Calculations on Ca3Cu8Ga3 (space group P-1) with MS-PBEl yield a DOS within ~0.4 eV of E_F of 0.400 states/eV per atom.

With DFT-r2SCAN, we obtain for aluminum replacing cobalt (next to 6 Co and 6 Ni) in Co5Ni3 (space group I-4m2) (1 of 20 replaced) a DOS within ~0.4 eV of E_F of 0.849 states/eV per atom, a near-E_F spin polarization of -66.86 %, a net μ_spin per cell of 41.96 μ_B and a largest single-site spin moment (m_max) of 1.985 μ_B.

Calculations on neutral antisite hafnium on the nickel sublattice in Hf4NiAl (space group I422) (calculated in a cell of 24 atoms) with DFT (LDA) yield a DOS within ~0.4 eV of E_F of 1.077 states/eV per atom.

Calculations on a neutral interstitial hydrogen atom in D019 Mg3Y (calculated in a cell of 24 atoms) with OFR2 yield a DOS within ~0.4 eV of E_F of 0.685 states/eV per atom.

With DFT-PBEsol, we obtain for gallium replacing iron in Ba3Fe2InO9 (space group P-3m1) (1 of 4 replaced) a DOS within ~0.4 eV of E_F of 0.349 states/eV per atom, a near-E_F spin polarization of -8.16 %, a net μ_spin per cell of 9.305 μ_B and a largest single-site spin moment (m_max) of 2.339 μ_B.

Calculations on Hf2PdNiSi4 (space group Pm) with vdW-DF-C09 yield a DOS within ~0.4 eV of E_F of 0.482 states/eV per atom.

Calculations on tungsten replacing titanium in Ti6PdSn (space group Pm-3) (1 of 24 replaced) with DFT-PBEsol yield a DOS within ~0.4 eV of E_F of 1.124 states/eV per atom.

Calculations on a neutral zirconium-site vacancy in ScZr2InN (space group P4/mmm) (calculated in a cell of 30 atoms) with DFT-PBEsol yield a DOS within ~0.4 eV of E_F of 0.556 states/eV per atom.

Calculations on Mg3Cu2Zn2P4 (space group P-3m1) with r2SCAN+SOC yield a DOS within ~0.4 eV of E_F of 0.050 states/eV per atom.

Calculations on the neutral tin self-interstitial in Ba2Mg4Sn3Ge (space group P-4m2) (calculated in a cell of 30 atoms) with r2SCAN+rVV10 yield a DOS within ~0.4 eV of E_F of 0.224 states/eV per atom.

With r2SCAN-L, we obtain for MgHfAgZn (space group F-43m) (remark: doubtful) a DOS within ~0.4 eV of E_F of 0.384 states/eV per atom.

Calculations on TiWRh3Co3 (space group P-4m2) with r2SCAN+rVV10 yield a DOS within ~0.4 eV of E_F of 0.714 states/eV per atom.

Calculations on rhenium replacing manganese in MnAu5Al (space group P4/mmm) (1 of 4 replaced) with DFT-PBEsol yield a DOS within ~0.4 eV of E_F of 0.460 states/eV per atom, a near-E_F spin polarization of -4.99 % and a largest single-site spin moment (m_max) of 4.269 μ_B.

With DFT-HSE06, we obtain for a neutral germanium-site vacancy (9-fold site) in TiTaGe (space group P31m) (calculated in a cell of 27 atoms) a DOS within ~0.4 eV of E_F of 0.415 states/eV per atom.

Calculations on titanium replacing vanadium (site 2 of 3) in ScV3Ru4 (space group P4/mmm) (1 of 12 replaced) with DFT-r2SCAN yield a DOS within ~0.4 eV of E_F of 1.081 states/eV per atom.

With DFT-HSE06, we obtain for sodium replacing titanium in B2 TiRu (space group Pm-3m) (6.25% Na doping) a DOS within ~0.4 eV of E_F of 0.207 states/eV per atom.

With DFT (LDA), we obtain for WPd3Cu2 (space group P4/mmm) a DOS within ~0.4 eV of E_F of 0.660 states/eV per atom.

Calculations on a neutral Sc-on-Zn antisite in Sc3ZnO (space group Pm-3m) (40-atom cell) with DFT (LDA) yield a DOS within ~0.4 eV of E_F of 0.709 states/eV per atom.

Calculations on a neutral rhodium-site vacancy (site 2 of 2) in Ba5Rh2Au (space group Fmmm) (calculated in a cell of 32 atoms) with DFT-PBEsol yield a DOS within ~0.4 eV of E_F of 0.685 states/eV per atom.

Calculations on Ta3WSe8 (space group Cm) with optB88-vdW yield a DOS within ~0.4 eV of E_F of 0.483 states/eV per atom.

With vdW-DF-cx, we obtain for the neutral silver self-interstitial in Au2Ag (space group Cmcm) (calculated in a cell of 36 atoms) (remark: doubtful) a DOS within ~0.4 eV of E_F of 0.261 states/eV per atom.

With HSE12s, we obtain for Sc3Ir2Cu (space group P4/mmm) a DOS within ~0.4 eV of E_F of 0.355 states/eV per atom.

With DFT-r2SCAN, we obtain for W substituting for Hf (site 3 of 3) in Hf6VCN6 (space group I4/mmm) (8.33% W) a DOS within ~0.4 eV of E_F of 0.385 states/eV per atom.

With HSEsol, we obtain for the neutral hafnium self-interstitial in Hf6PdIn2 (space group P-62m) (calculated in a cell of 27 atoms) a DOS within ~0.4 eV of E_F of 0.635 states/eV per atom.

Calculations on neutral antisite aluminum on the tin sublattice in AlSnS2 (space group R-3m) (calculated in a cell of 28 atoms) with optB86b-vdW yield a DOS within ~0.4 eV of E_F of 0.167 states/eV per atom.

With DFT-HSE06, we obtain for phosphorus replacing nitrogen in VTi3C3N (space group R3m) (1 of 4 replaced) a DOS within ~0.4 eV of E_F of 0.227 states/eV per atom.

With DFT-PBEsol, we obtain for Ti3MoCo2Si3 (space group Amm2) a DOS within ~0.4 eV of E_F of 0.566 states/eV per atom.

Calculations on iridium replacing iron in CsCl-type FeAl (1 of 16 replaced) with DFT (LDA) yield a DOS within ~0.4 eV of E_F of 1.216 states/eV per atom, a near-E_F spin polarization of -51.29 %, a net μ_spin per cell of 9.74 μ_B and a largest single-site spin moment (m_max) of 0.723 μ_B.

Calculations on a neutral interstitial nitrogen atom in CaNiCuSi2 (space group I-4m2) (calculated in a cell of 25 atoms) with DFT (LDA) yield a DOS within ~0.4 eV of E_F of 0.396 states/eV per atom.

With DFT-PBEsol, we obtain for a neutral vanadium-site vacancy (site 2 of 4) in CaV4O8 (space group P1) (calculated in a cell of 26 atoms) (remark: doubtful: it relaxed to a cell whose proportions differ from the given one's by over 8%) a DOS within ~0.4 eV of E_F of 0.425 states/eV per atom, a near-E_F spin polarization of 73.62 %, a net μ_spin per cell of 7 μ_B and a largest single-site spin moment (m_max) of 1.069 μ_B.

With DFT-PBEsol, we obtain for Hf2PdNi9 (space group P4/mmm) a DOS within ~0.4 eV of E_F of 1.112 states/eV per atom, a near-E_F spin polarization of -11.02 % and a largest single-site spin moment (m_max) of 0.221 μ_B.

With DFT-r2SCAN, we obtain for a neutral silver-site vacancy (next to 5 Ag, 5 Al and 2 Y) in YAg7Al5 (space group C2) (calculated in a cell of 26 atoms) a DOS within ~0.4 eV of E_F of 0.310 states/eV per atom.